{"formula": "Ga4NiY(010) slab", "sg": "Cmcm", "case": "no spin", "xc": "r2SCAN", "surface energy [J/m2]": 1.15}
{"formula": "AsCdInTe(11-20) slab", "sg": "R3m", "xc": "r2SCAN+rVV10", "surface energy [J/m2]": 0.49}
{"formula": "TiNbCu2", "sg": "P4/nmm", "case": "(001) surface", "xc": "r2SCAN", "surface energy [J/m2]": 1.62}
{"formula": "BaI6K4(023) slab", "sg": "Cmcm", "xc": "r2SCAN+rVV10", "remark": "may be polar", "surface energy [J/m2]": 0.27}
{"formula": "CuGa2Ti(100) slab", "sg": "P4/mmm", "xc": "r2SCAN+rVV10", "surface energy [J/m2]": 1.97}
{"formula": "AlFeHf(111) slab", "sg": "Cmcm", "xc": "r2SCAN", "surface energy [J/m2]": 2.29}
{"formula": "Ti5Sb3", "sg": "P63/mcm", "case": "(0001) surface", "xc": "r2SCAN", "surface energy [J/m2]": 1.02}
{"formula": "4H-S2Sn(10-13) slab", "sg": "P63mc", "xc": "r2SCAN+rVV10", "surface energy [J/m2]": 0.49}
{"formula": "Ca2Cu2Si(021) slab", "sg": "C2/c", "xc": "r2SCAN", "surface energy [J/m2]": 0.87}
{"formula": "CuGd3O6(110) slab", "sg": "P-1", "xc": "r2SCAN", "surface energy [J/m2]": 1.07}
{"formula": "AgBa2Zn3(100) slab", "sg": "Fmmm", "xc": "r2SCAN", "surface energy [J/m2]": 0.63}
{"formula": "AlCu2InSSe3(10-1) slab", "sg": "P1", "xc": "r2SCAN", "surface energy [J/m2]": 0.46}
{"formula": "GdPdAl", "sg": "P-62m", "case": "(21-30) surface", "xc": "r2SCAN", "surface energy [J/m2]": 1.34}
{"formula": "Ca2HNaO9Si3(100) slab", "sg": "P-1", "xc": "r2SCAN", "surface energy [J/m2]": 0.73}
{"formula": "Y16Mo15O48Te", "sg": "P-1", "case": "(121) surface", "xc": "r2SCAN+U", "surface energy [J/m2]": 1.48}
{"formula": "As2Ba2O8Pb(10-11) slab", "sg": "R-3m", "xc": "r2SCAN", "surface energy [J/m2]": 0.45}
{"formula": "AlW3(310) slab", "sg": "Pm-3n", "xc": "r2SCAN", "surface energy [J/m2]": 3.30}
{"formula": "LaIr2Ge2", "sg": "P4/nmm", "case": "(101) surface", "xc": "r2SCAN+rVV10", "surface energy [J/m2]": 1.68}
{"formula": "ordered Hg0.8Cd0.2S(11-22) slab", "sg": "P3m1", "xc": "r2SCAN+rVV10", "surface energy [J/m2]": 0.42}
{"formula": "O6PdSr4(12-32) slab", "sg": "R-3c", "xc": "r2SCAN", "surface energy [J/m2]": 1.16}
{"formula": "G-phase Co16Sc6Si7(100) slab", "xc": "r2SCAN", "surface energy [J/m2]": 2.05}
{"formula": "AgCu4La(110) slab", "sg": "Cmmm", "xc": "r2SCAN", "surface energy [J/m2]": 1.22}
{"formula": "SrLaNi8B2", "sg": "P6/mmm", "case": "(20-21) surface, no spin", "xc": "r2SCAN", "surface energy [J/m2]": 1.76}
{"formula": "CdGeIn2N4(230) slab", "sg": "Pmn21", "xc": "r2SCAN+rVV10", "surface energy [J/m2]": 1.71}